According to RPBE, S substituting for Mo at the metastable form of the coincidence interface of tetragonal MoSi2(110) with O-terminated α-quartz SiO2(0001) (1 solute per 1.59 nm², 9:7 surface unit cell match, twist angle 19°, SiO2 strain 4.4% and 4%) (remark: the same calculation in r2SCAN missed its lab check; an idealized interface, with no sites tried inside the SiO2; the partner has distorted; the clean interface may be only metastable; the conductor would break within itself first; the fracture surfaces are metastable; the bare oxygen-rich face may have a lower form) has a Rice-Wang change in the work of separation per solute atom (negative if embrittling) (solute on the MoSi2 fracture surface) of -0.12 eV.

According to r2SCAN, H solute atom at the [0001]-tilt Σ7 (21-30) symmetric GB in hexagonal close-packed Ru (1 solute atom per 0.61 nm²) (remark: only its sign was checked against measurements; the host has moments that may be an artifact) has a Rice-Wang change in the work of separation per solute atom (negative if embrittling) (solute at its most stable site on either fracture surface) of -0.59 eV and a change in the work of separation per area (solute at its most stable site on either fracture surface) of -0.15 J/m².

According to RPBE, Cu substituting for Al at the Σ5 (310)[001] symmetric tilt grain boundary in NiAl with the CsCl structure (1 solute atom per 0.78 nm²) (remark: not checked against measurements) has a Rice-Wang change in the work of separation per solute atom (negative if embrittling) (solute at its most stable site on either fracture surface) of 0.07 eV.

At the r2SCAN level, aluminum at the Σ5 (001) twist grain boundary in face-centered cubic rhodium (1 solute atom per 0.72 nm²) (remark: only its sign was checked against measurements) shows a Rice-Wang change in the work of separation per solute atom (negative if embrittling) (solute left where the cleavage finds it) of -0.01 eV and a change in the work of separation per area (solute left where the cleavage finds it) of 0.00 J/m².

At the r2SCAN level, C at the Σ5 symmetric tilt grain boundary with [001] tilt axis and (310) GB plane in bcc Mo (1 solute atom per 0.78 nm²) (remark: only its sign was checked against measurements) shows a Rice-Wang change in the work of separation per solute atom (negative if embrittling) (solute at its most stable site on either fracture surface) of -0.26 eV and a change in the work of separation per area (solute at its most stable site on either fracture surface) of -0.05 J/m².

At the RPBE level, interstitial O at the Σ5 (310)[001] symmetric tilt grain boundary in CsCl-type IrAl (one solute atom per 0.85 nm²) (remark: not checked against measurements) shows a Rice-Wang change in the work of separation per solute atom (negative if embrittling) (solute at its most stable site on either fracture surface) of -1.38 eV.

At the RPBE level, Ti substituting for Al at the Σ3 (112)[1-10] symmetric tilt grain boundary in CsCl-type RuAl (one solute atom per 0.87 nm²) (remark: not checked against measurements) shows a Rice-Wang change in the work of separation per solute atom (negative if embrittling) (solute left where the cleavage finds it) of 0.34 eV.

According to PBEsol, Sc-doped Cu Σ5 (210)[001] symmetric tilt grain boundary (fcc) (1 solute atom per 0.86 nm²) (remark: only its sign in r2SCAN was checked against measurements) has a Rice-Wang change in the work of separation per solute atom (negative if embrittling) (solute left where the cleavage finds it) of 0.28 eV.

At the RPBE level, Zn at the Mo/α-Al2O3 coincidence phase boundary, (110) plane of Mo against the Al-terminated (0001) plane of α-Al2O3 (1 solute per 0.77 nm², 11:4 surface unit cell match, twist angle 7.1°, Al2O3 strain 2.4% and -3.9%) (remark: the same calculation in r2SCAN missed its lab check; an idealized interface, with no sites tried inside the Al2O3; the cell's two interfaces act on each other across the thin layer) shows a Rice-Wang change in the work of separation per solute atom (negative if embrittling) (solute on the Mo fracture surface) of -0.71 eV.

According to RPBE+D4, Ag at the coincidence interface of Cu(111) with two sheets of graphene (one solute atom per 0.66 nm², matched at 12:13 surface cells, rotated by 16.1°, graphene strained by -1.5% and -1.5%) (remark: the same calculation in r2SCAN missed its lab check; an idealized interface, with no sites tried inside the graphene) has a Rice-Wang change in the work of separation per solute atom (negative if embrittling) (solute on the graphene fracture surface) of 2.52 eV.

According to RPBE, Cl substituting for Si at the Σ3 (112)[1-10] symmetric tilt grain boundary in fluorite CoSi2 (one solute atom per 1.04 nm²) (remark: not checked against measurements; the fracture surfaces are metastable) has a Rice-Wang change in the work of separation per solute atom (negative if embrittling) (solute at its most stable site on either fracture surface) of -3.29 eV.

At the r2SCAN level, B at the coincidence interface of Mo(110) with TiN(001) (one solute atom per 0.84 nm², matched at 12:10 surface cells, rotated by 26.2°, TiN strained by -1.9% and -4.1%) (remark: this method missed its lab check; an idealized interface, with no sites tried inside the TiN; the fracture surfaces are metastable) shows a Rice-Wang change in the work of separation per solute atom (negative if embrittling) (solute on the TiN fracture surface) of 4.11 eV and a change in the work of separation per area (solute on the TiN fracture surface) of 0.78 J/m².

At the r2SCAN level, interstitial N at the Σ5 (310)[001] symmetric tilt grain boundary in θ-CuAl2 (one solute atom per 0.91 nm²) (remark: not checked against measurements) shows a Rice-Wang change in the work of separation per solute atom (negative if embrittling) (solute at its most stable site on either fracture surface) of -0.35 eV, a change in the work of separation per area (solute at its most stable site on either fracture surface) of -0.06 J/m² and a free-surface segregation energy from an interstitial site in bulk CuAl2 (negative if bound) (solute at its most stable site on either fracture surface) of -0.53 eV.

At the r2SCAN level, H-doped Σ3 (112)[1-10] symmetric tilt grain boundary in bcc W (1 solute atom per 0.74 nm²) (remark: only its sign was checked against measurements) shows a Rice-Wang change in the work of separation per solute atom (negative if embrittling) (solute at its most stable site on either fracture surface) of -1.36 eV and a change in the work of separation per area (solute at its most stable site on either fracture surface) of -0.30 J/m².

At the r2SCAN level, B at the coincidence interface of Ir(111) with Ti-terminated TiN(111) (one solute atom per 1.02 nm², matched at 16:13 surface cells, rotated by 13.9°, TiN strained by 0.8% and 0.8%) (remark: this method missed its lab check; an idealized interface, with no sites tried inside the TiN; the conductor would break within itself first) shows a Rice-Wang change in the work of separation per solute atom (negative if embrittling) (solute on the Ir fracture surface) of -0.55 eV and a change in the work of separation per area (solute on the Ir fracture surface) of -0.09 J/m².

According to PBEsol, an interstitial H atom at the Σ5 (210)[001] symmetric tilt boundary of L1₂ Al3Sc (1 solute atom per 1.12 nm²) (remark: not checked against measurements) has a Rice-Wang change in the work of separation per solute atom (negative if embrittling) (solute at its most stable site on either fracture surface) of -0.56 eV.